[DFT-PBE] GeAl (Cmmm): density of states within about 0.2 eV of the Fermi level = 0.438 states/eV per atom, mean Fermi velocity = 13.85 10⁵ m/s
[optB88-vdW] ThOs2Si2 (No. 139), -1.5% uniaxial strain along [001]: density of states within about 0.2 eV of the Fermi level = 0.496 states/eV per atom
[DFT-PBEsol] RuCo2Cu (No. 8): density of states within about 0.2 eV of the Fermi level = 1.255 states/eV per atom, mean Fermi velocity = 2.345 10⁵ m/s, spin polarisation near the Fermi level = -29.40 %, largest spin moment on one atom = 1.620 μB
[DFT-PBE] TiNb (No. 65): density of states within about 0.2 eV of the Fermi level = 1.726 states/eV per atom, mean Fermi velocity = 3.569 10⁵ m/s
[DFT-PBE] rhombohedral double perovskite Ba2LaIrO6: density of states within about 0.2 eV of the Fermi level = 0.380 states/eV per atom, spin polarisation near the Fermi level = -90.55 %, largest spin moment on one atom = 1.144 μB
[DFT-PBE] Hf5C2N3 (R-3m), -2.4% biaxial strain in the (0001) plane: density of states within about 0.2 eV of the Fermi level = 0.235 states/eV per atom, energy relative to the unstrained cell = 24.70 meV/atom, mean in-plane stress, positive in tension = -13.91 GPa
[DFT-PBE] Zr2Ag (No. 139), at 3 GPa: density of states within about 0.2 eV of the Fermi level = 0.673 states/eV per atom, mean Fermi velocity = 4.106 10⁵ m/s
[DFT-PBEsol] TaS2, sheet, +4% biaxial strain in its plane: density of states within about 0.2 eV of the Fermi level = 0.812 states/eV per atom, energy relative to the unstrained cell = 47.26 meV/atom, mean in-plane stress, positive in tension = 5.627 N/m
[DFT-PBEsol] D022 niobium trialuminide (No. 139): density of states within about 0.2 eV of the Fermi level = 0.135 states/eV per atom
[DFT-PBEsol] Ti2NbCN2 (I4mm), on the lattice of Hf2NbCN2: density of states within about 0.2 eV of the Fermi level = 0.382 states/eV per atom, Drude plasma energy (mean over directions) = 6.085 eV, Drude plasma energy (in the basal plane) = 7.088 eV, Drude plasma energy (along c) = 3.255 eV, resistivity times mean free path, ρλ (mean over directions) = 8.795 10⁻¹⁶ Ω m², resistivity times mean free path, ρλ (in the basal plane) = 6.690 10⁻¹⁶ Ω m²
[rSCAN] Zr2Fe4SnC (No. 123) (remark: doubtful): density of states within about 0.2 eV of the Fermi level = 0.091 states/eV per atom
[DFT-PBE] CaPb2 (No. 194), -3% biaxial strain in the (0001) plane: density of states within about 0.2 eV of the Fermi level = 0.415 states/eV per atom
[GFN1-xTB (tight binding)] NbMoS3Se (P3m1), at 3 GPa: density of states within about 0.2 eV of the Fermi level = 0.761 states/eV per atom
[DFT (LDA)] ReSeTe, sheet (remark: doubtful): density of states within about 0.2 eV of the Fermi level = 0.916 states/eV per atom
[DFT-PBE] Ga2AlN2As (No. 156): density of states within about 0.2 eV of the Fermi level = 0.154 states/eV per atom
[AM05] SrGeCO (No. 156): density of states within about 0.2 eV of the Fermi level = 0.956 states/eV per atom, mean Fermi velocity = 1.988 10⁵ m/s
[DFT-PBEsol] W3Mo2C5 (Cm): density of states within about 0.2 eV of the Fermi level = 0.176 states/eV per atom
[DFT (LDA)] TaTiS2Se2 (No. 156): density of states within about 0.2 eV of the Fermi level = 0.593 states/eV per atom
[SCAN] Li2PdIn (No. 216), on the lattice of Li2PdAl: density of states within about 0.2 eV of the Fermi level = 0.312 states/eV per atom, mean Fermi velocity = 10.12 10⁵ m/s
[DFT-PBE] V3PdCu3Mg (No. 99), +2.4% biaxial strain in the (001) plane, other dimensions held (remark: doubtful: the average over energy may be far from the value at the Fermi level itself, and can even change the other way): density of states within about 0.2 eV of the Fermi level = 0.604 states/eV per atom
[DFT-PBEsol] Cr4MnFeB4 (No. 83), +0.75% uniaxial strain along [001]: density of states within about 0.2 eV of the Fermi level = 0.781 states/eV per atom, spin polarisation near the Fermi level = 4.56 %, largest spin moment on one atom = 1.446 μB, energy relative to the unstrained cell = 0.545 meV/atom, uniaxial stress, positive in tension = 2.599 GPa
[PBE+SOC] Ge3C (No. 115): density of states within about 0.2 eV of the Fermi level = 0.081 states/eV per atom
[r2SCAN+rVV10] NbWS4 (No. 8), +1.2% biaxial strain in the (100) plane: density of states within about 0.2 eV of the Fermi level = 0.397 states/eV per atom
[DFT (LDA)] CrMoN2 (P-3m1) (remark: doubtful): density of states within about 0.2 eV of the Fermi level = 0.679 states/eV per atom, mean Fermi velocity = 4.348 10⁵ m/s